{"formula": "PdPb₂", "sg": "I4/mcm", "case": "Sn(Pb) defect, site fraction 1/16", "xc": "PBEsol", "remark": "doubtful: it includes the strain energy of another functional's geometry", "substitution energy E_sub [eV]": -0.26}
{"formula": "HfZrN₂", "sg": "P6̄m2", "case": "F(N) defect, site fraction 1/18", "xc": "SevenNet-0 (machine-learned potential)", "substitution energy E_sub [eV]": -0.14}
{"formula": "digallium pentatelluride", "sg": "I4/m", "case": "Sn(Ga) defect, site fraction 1/8", "xc": "PBEsol", "substitution energy E_sub [eV]": 0.83}
{"formula": "LiCaP", "sg": "P31m", "case": "In(Li) defect, site fraction 1/9", "xc": "SevenNet-l3i5 (machine-learned potential)", "substitution energy E_sub [eV]": 1.17}
{"formula": "InGa2AlO6", "sg": "R3", "case": "Si substituting for Ga (site 2 of 2), 1 in 8", "xc": "PBE", "substitution energy E_sub [eV]": -0.69}
{"formula": "SnGe₂SeTe₂", "sg": "P3m1", "case": "In(Ge) defect (next to 6 Te), site fraction 1/8", "xc": "r2SCAN", "remark": "doubtful: it includes the strain energy of another functional's geometry", "substitution energy E_sub [eV]": -0.42}
{"formula": "B2 MgSc", "sg": "Pm3̄m", "case": "Cu(Mg) defect, site fraction 1/16", "xc": "r2SCAN", "substitution energy E_sub [eV]": -0.07}
{"formula": "double perovskite Ba₂ScNbO₆", "case": "Ti(Sc) defect, site fraction 1/4", "xc": "SCAN", "remark": "doubtful: it includes the strain energy of another functional's geometry", "substitution energy E_sub [eV]": 1.64}
{"formula": "CuPt-ordered InGaSb2", "sg": "R3m", "case": "Sn substituting for In, 1 in 7", "xc": "PBE", "remark": "doubtful", "substitution energy E_sub [eV]": 0.25}
{"formula": "Ge2Si3C3Sn2", "sg": "P3m1", "case": "P substituting for C (site 1 of 3), 1 in 9", "xc": "PET-OMAD-S (machine-learned potential)", "substitution energy E_sub [eV]": -0.40}
{"formula": "cubic zinc sulfide", "case": "Se(S) defect, site fraction 1/16", "xc": "LDA", "remark": "doubtful", "substitution energy E_sub [eV]": 0.58}
{"formula": "CdInAlO₄", "sg": "Imma", "case": "Tl(Cd) defect, site fraction 1/4", "xc": "r2SCAN", "remark": "doubtful: it includes the strain energy of another functional's geometry", "substitution energy E_sub [eV]": 1.78}
{"formula": "Ta2NbWAl12", "sg": "Pmmm", "case": "Cd substituting for Al (site 1 of 6), 1 in 24", "xc": "PBEsol", "substitution energy E_sub [eV]": 0.75}
{"formula": "TiHfO₄", "sg": "F4̄3m", "case": "Ag(Hf) defect, site fraction 1/4", "xc": "PBE", "remark": "doubtful: it includes the strain energy of another functional's geometry", "substitution energy E_sub [eV]": 13.40}
{"formula": "MoWS₄", "sg": "P6̄m2", "case": "vanadium substitutional on molybdenum, site fraction 1/4", "xc": "LDA", "substitution energy E_sub [eV]": 0.04}
{"formula": "NaBaPdH₃", "sg": "P6₃/mmc", "case": "Li(Na) defect, site fraction 1/6", "xc": "MACE-MPA-0 (machine-learned potential)", "substitution energy E_sub [eV]": -0.29}